Simulation summary

| Crystal | Space group | Case | Theory | Result |
|---|---|---|---|---|
| MnCd5In | P1 | (2-10) surface, slab: large | r2SCAN | r²SCAN adsorption energy of H 0.19 eV; energy of adsorption of CO (r²SCAN meta-GGA) -0.74 eV; atomic hydrogen adsorption energy minus CO adsorption energy from the r²SCAN meta-GGA 0.93 eV |
| Hf3Os2Au2 | R3 | - | r2SCAN | r²SCAN adsorption energy of H -1.17 eV |